V₂GaC in #194; r2SCAN meta-GGA; ρ(300 K) for 8 nm × 8 nm wire (r2SCAN, SOC-corrected where applicable): 26.8 μΩ·cm; electron transport relaxation time τ_tr at 300 K (Drude model, r2SCAN, incl. any SOC correction): 14.0 fs; Ziman resistivity ρ_e-ph at T = 77 K (r²SCAN plus SOC correction, if any): 1.72 μΩ·cm; Drude plasma frequency calculated with r2SCAN: 4.00 eV; d ln ρ_e-ph/dT at T = 300 K (r2SCAN, SOC-corrected where applicable): 0.437 % per K; ρ_max/ρ_min over directions (r2SCAN, SOC-corrected where applicable): 2.46
FeO in C2/c; HSE06 hybrid DFT; HSE06 BTE mean free path Λ_50 at 50% thermal conductivity accumulation at 300 K: 15.6 nm; 4-phonon scattering normalised by total scattering for heat-transporting modes at 300 K (phonon Boltzmann equation, HSE06 hybrid DFT): 8.1 %; increase in lattice thermal conductivity on isotopic purification at 300 K (HSE06): 0.26 %
epsilon-Ag₃Sn in #59; r2SCAN meta-GGA; phonon-limited resistivity at 300 K along the most conductive direction (r2SCAN): 8.07 μΩ·cm; ratio of the largest to the smallest principal resistivity calculated with r2SCAN: 1.41; phonon-limited resistivity at 77 K from the Ziman formula (r2SCAN): 2.06 μΩ·cm; phonon-limited temperature coefficient of resistivity α (r2SCAN, 300 K): 0.343 % per K; Drude mean free time of electrons at 300 K from the r2SCAN functional: 11.7 fs; Drude plasma frequency calculated with r2SCAN: 6.59 eV
NaInGeSe₄ in #82; HSE06 hybrid DFT; calculated energy gap: 2.68 eV
CaPrCrO₄ in #36; r2SCAN+U, with HSE06's ε∞; static k value: 20.3
HfPS in #71, temperature: 300; Boltzmann equation in the hybrid HSE06; average fractional linewidth Γ/ω at T = 300 K from the HSE06 phonon BTE: 0.64 %; proportion of lattice thermal conductivity due to interband phonon tunnelling at 300 K (Boltzmann transport, HSE06): 0.64 %
Zr₂SnC MAX phase in #194; r2SCAN meta-GGA; B_0: 137 GPa
BaNb₆O₁₆ in #38; r2SCANh; magnetization M: 0.00 μ_B/atom
Ru₅Ir in #189; r2SCAN+rVV10; ratio of the two largest principal plasma energies (smaller/larger): 0.87; solar absorptivity of a planar surface: 28 %; light transmittance τ_v of a layer of thickness 10 nm under daylight illumination: 6 %; quasi-static Q_LSPR (−ε_1/ε_2) at 1064 nm: 0.66; spectral reflectance at 1064 nm: 71 %; polarization contrast in reflectance at 1064 nm: 21 points
Cr₃N₂ in #167; r2SCAN meta-GGA; B_0: 182 GPa
La₂MnPd₉ in #123; r2SCAN meta-GGA; energy lowering from the most stable collinear to a spiral spin structure: 0.0 meV per magnetic atom; twist rate of the spin spiral: 0 ° per nm; angular deviation δθ from collinearity for the nearest twisted spin pair in the magnetic spiral: 0.00 degrees
Mg3Te2Se in Cc; strained cells' levels (r2SCAN, without spin-orbit coupling); valence-band deformation potential: 2.1 eV